Simulation summary

individual Ta atom on the (110) surface of Ir; r2SCAN+rVV10 (remark: this method missed its lab check on barriers; the program warned about an electronic state; the slab's magnetism may be an artefact); hopping diffusion barrier in the easiest direction 0.887 eV; hopping diffusion barrier in the second easiest direction 2.204 eV; barrier for exchange with a surface atom 0.862 eV
single Co adatom on Bi-substituted Mo(110) (Bi in 1/4 of the top layer); r2SCAN+rVV10 (remark: not checked against measurements; a lower site may have been missed; the adatom is metastable, as it's lower once it enters or rearranges the surface; functionals disagree on its spin; the added element's arrangement is assumed); hopping diffusion barrier in the easiest direction 0.934 eV